Computed values

According to r2SCAN meta-GGA, ReB3 [R-3m] has a density of states N(E) averaged over approximately EF ± 0.2 eV of 0.321 states/eV per atom.